Computed values

r2SCAN run on LiNbFeSn (F-43m, #216), neutral Sn antisite on the Fe site (SnFe), supercell size: 32 atoms (remark: doubtful) finished: mean outward shift of the defect site's first shell of neighbours = 0.150 Å, largest shift of a host atom = 0.157 Å
r2SCAN run on ordered Hf0.25Zr0.75 (Pmm2, #25), neutral Hf antisite on the Zr site (HfZr) (site 2 of 3), supercell size: 32 atoms finished: mean outward shift of the defect site's first shell of neighbours = -0.011 Å, largest shift of a host atom = 0.013 Å
r2SCAN run on Ca3Cu2Zn2P4 (P-3m1, #164), neutral P-site vacancy (VP) (3-fold site), supercell size: 33 atoms finished: mean outward shift of the defect site's first shell of neighbours = 0.029 Å, largest shift of a host atom = 0.049 Å
r2SCAN run on Ba2PdCuAl6 (R-3m), neutral Al vacancy, 40-atom cell finished: mean outward shift of the defect site's first shell of neighbours = -0.041 Å, largest shift of a host atom = 0.171 Å
r2SCAN run on PdAg8 (I4/mmm), neutral Ag vacancy (next to 11 Ag and 1 Pd), 27-atom cell finished: mean outward shift of the defect site's first shell of neighbours = -0.029 Å, largest shift of a host atom = 0.054 Å
r2SCAN run on Hf4AuS8 (I-4m2, #119), neutral Au antisite on the Hf site (AuHf), supercell size: 26 atoms finished: mean outward shift of the defect site's first shell of neighbours = 0.104 Å, largest shift of a host atom = 0.491 Å
r²SCAN+D3(BJ) run on CaCu2Bi2O4Se2 (I4/mmm, #139), neutral Bi-site vacancy (VBi), supercell size: 33 atoms finished: mean outward shift of the defect site's first shell of neighbours = 0.166 Å, largest shift of a host atom = 0.170 Å
r2SCAN run on LaRhPd2Al4 (R-3m, #166), neutral La-site vacancy (VLa), supercell size: 32 atoms finished: mean outward shift of the defect site's first shell of neighbours = -0.127 Å, largest shift of a host atom = 0.135 Å
r2SCAN run on Zn2PBr (P-4m2, #115), neutral Br-site vacancy (VBr), supercell size: 32 atoms finished: mean outward shift of the defect site's first shell of neighbours = -0.079 Å, largest shift of a host atom = 0.080 Å
r2SCAN run on Rh6PtGa (C2/m, #12), neutral Ga antisite on the Pt site (GaPt), supercell size: 32 atoms finished: mean outward shift of the defect site's first shell of neighbours = -0.020 Å, largest shift of a host atom = 0.031 Å
r2SCAN run on Cs2KRhF6 (Fm-3m, #225), neutral Cs antisite on the K site (CsK), supercell size: 40 atoms finished: mean outward shift of the defect site's first shell of neighbours = 0.048 Å, largest shift of a host atom = 0.048 Å
r2SCAN run on Sc10Ga3Sb3 (P-62m, #189), neutral Sc antisite on the Ga site (ScGa), supercell size: 32 atoms finished: mean outward shift of the defect site's first shell of neighbours = 0.048 Å, largest shift of a host atom = 0.371 Å
r2SCAN run on Ti3PtSi4 (Pm), neutral Ti-on-Pt antisite, 32-atom cell finished: mean outward shift of the defect site's first shell of neighbours = 0.012 Å, largest shift of a host atom = 0.160 Å
r2SCAN run on CoPt4Ni3 (C2/m, #12), neutral Ni antisite on the Pt site (NiPt) (next to 6 Ni and 6 Pt), supercell size: 24 atoms finished: mean outward shift of the defect site's first shell of neighbours = -0.040 Å, largest shift of a host atom = 0.060 Å
r2SCAN run on Au3Ag5In4 (P3m1), neutral In vacancy (site 3 of 4), 48-atom cell finished: mean outward shift of the defect site's first shell of neighbours = -0.092 Å, largest shift of a host atom = 0.231 Å
HSE06 run on Zr3PbO8 (I-42m), neutral O vacancy (4-fold site), 24-atom cell finished: mean outward shift of the defect site's first shell of neighbours = -0.103 Å, largest shift of a host atom = 0.480 Å